DFT results

According to DFT-r2SCAN, the (110) surface of MnPd3Ga2 in P4/mmm (8.9 Å film) has a specific surface energy of 1.0 J m-2. At the BEEF-vdW level, Ni3N in P6322 shows a N(E) within ~0.4 eV of EF of 0.707 states/eV per atom. At the BEEF-vdW level, monoclinic Sc10Sb3As5Se2 in Pm shows a N(E) within ~0.4 eV of EF of 0.315 states/eV per atom. At the WC level, trigonal Li3NdBi2 in P-3m1 shows a total magnetic moment per atom of 0.5 Bohr magnetons per atom.